PdPt2Te3Se3 [P31m, No. 157]; LDA (remark: doubtful: it includes the strain energy of another functional's geometry); energy relative to the composition-weighted average of Pt2PdTe6 and Pt2PdSe6 in their P-31m forms 8.556 meV/atom
WNb2S5Se [Cm, No. 8], nanosheet, 1 layer; vdW-DF (remark: doubtful); work function φ 5.99 eV
Ti3TaSi2Ge2 [Pmm2, No. 25], tantalum-site zirconium, 1 in 4; r2SCAN; N(E) within ~0.4 eV of E_F 0.518 states/eV per atom
ZrBaO3 [I4/mcm, No. 140], zirconium-site yttrium, 1 in 8; PBEsol (remark: doubtful: the moment doesn't fit the electron count, so bands are partly filled on this k-mesh); cell spin magnetic moment 0.883 μ_B; maximum site-projected spin moment 0.070 μ_B
AlTiZr2 [Fm-3m, No. 225]; TM; total magnetic moment per atom 0.55 μ_B/atom
VCr2Mn [I4/mmm]; r2SCAN; calculated electronic band gap 0.00 eV
NiHf2GeSi [C2/m, No. 12], (010) face, 7.7 Å film; BEEF-vdW (remark: doubtful: it includes the strain energy of another functional's geometry); surface formation energy 2.29 J/m²
D022 VPt3 [I4/mmm], Sb substituting for V, 1 in 8; PBEsol; N(E) within ~0.4 eV of E_F 0.889 states/eV per atom; spin polarization near the Fermi level 15.29 %; cell spin magnetic moment 3.519 μ_B; maximum site-projected spin moment 0.893 μ_B
Sn2GaFe3 [P6/mmm, No. 191]; r2SCAN+rVV10; calculated energy gap between occupied and unoccupied states 0.000 eV
AlW4Ta5 [P4/mmm, No. 123], (101) face, 9.6 Å film; r2SCAN; N(E) within ~0.2 eV of E_F 0.680 states/eV per atom
V3Mn2Co [P4/mmm], (110) surface, 4.0 Å film; PBEsol+DMFT; maximum long-time d-shell magnetic moment in the paramagnetic phase 0.253 μ_B; instantaneous d-shell moment (maximum over sites) 2.010 μ_B; quasiparticle mass enhancement factor m*/m_b 1.336
PtZr2S6 [P-3m1, No. 164], neutral antisite platinum on the zirconium sublattice, 36-atom cell, from the pure elements; r2SCAN+D3(BJ); ΔE_f 5.14 eV
Pd2PtGe2 [Cmc21], (100) surface, 7.6 Å film; HSEsol (remark: doubtful); N(E) within ~0.2 eV of E_F 0.270 states/eV per atom
MoCs2OBr5 [I4mm, No. 107], (100) face, 7.5 Å film; HISS; total magnetic moment per atom 0.11 μ_B/atom
Cu5CsSe3 [Pmma, No. 51], (100) face, 19.8 Å film; r2SCAN; surface formation energy 0.45 J/m²
Bi3GaO6 [P21/c], (001) surface, 16.2 Å film; HSE06 (remark: doubtful: the cells may differ in a second way, such as a distortion that only some of them made, so their differences needn't come from the stated change); IP 5.53 eV
ordered Cd0.6Hg0.4Se [R3m, No. 160], (11-20) face, 8.6 Å film; r2SCAN; EA 4.47 eV
AlAgZr [P31m, No. 157], neutral vacant silver site (next to 6 Al and 3 Zr), 27-atom cell, from the pure elements; HSE06 (remark: doubtful: it includes the strain energy of another functional's geometry); ΔE_f 0.98 eV
PbCO2Cl [C2/m, No. 12], (110) face, 8.3 Å film; PBEsol; EA 3.58 eV
PdFeSb4 [P21/c, No. 14], (010) face, 12.7 Å film; HSE06 (remark: doubtful: it includes the strain energy of another functional's geometry); surface formation energy 0.60 J/m²
Pt3Rh5 [P4/mmm, No. 123], (110) face, 3.8 Å film; HSE06 (remark: doubtful: it includes the strain energy of another functional's geometry); surface formation energy 2.40 J/m²
LaZrSbO6 [P312]; r2SCAN+D3(BJ)-ATM; average volume per atom 14.4 Å³ per atom
CoFeSi, (010)-oriented film, about 7 Å thick; BEEF-vdW; N(E) within ~0.2 eV of E_F 0.789 states/eV per atom; spin polarization near the Fermi level -32.83 %; maximum site-projected spin moment 2.451 μ_B
Pb3SnSSe3 [Pmm2], neutral S interstitial, 32-atom cell; r2SCAN; maximum host-atom displacement 1.214 Å